| Compound | Case | Method | Remark | Result |
|---|---|---|---|---|
| fluorinated α-Al2O3 (0001) surface with an F coverage of 15.3 nm⁻² | reaction Al* + 3 F* + 2 Hdmae(g) → Al vacancy + AlF(dmae)2(g) + 2 HF(g) (dmae = 2-dimethylaminoethoxide) at a top Al atom (originally bonded to 3 O and 3 F), 1.37 nm² surface cell | RPBE//r²SCAN+rVV10 | r2SCAN+rVV10 missed its lab check on which materials etch | ΔE_rxn per atom removed (overall reaction) 2.29 eV |
| clean (001) surface of C54-type TiSi2 | tricarbonyl(2,3-dimethylbutadiene)ruthenium adsorbed, 1.57 nm² supercell | rev-vdW-DF2//r²SCAN+rVV10 | not checked against measurements; the slab has a lower form | energy of molecular adsorption, with negative values meaning bound -2.90 eV |
| AlHMe2 adsorbed on Si0.5Ge0.5(100)-(2×1), with one H on each dimer atom | adsorbed without dissociation, 0.82/nm² | r²SCAN+rVV10 | one random arrangement of the alloy | E_def(surface) 0.03 eV; adsorbate strain energy (distortion/interaction analysis) 0.02 eV; adsorbate-surface interaction energy E_int at the adsorbed geometry -0.76 eV; nonlocal dispersion contribution to the adsorption energy -0.32 eV |
| the gas-phase dissociation AlOI⁺ → AlO + I⁺ | - | ωB97M-V//ωB97X-D3(BJ) | not checked against measurements | dissociation energy at 0 K 3.72 eV |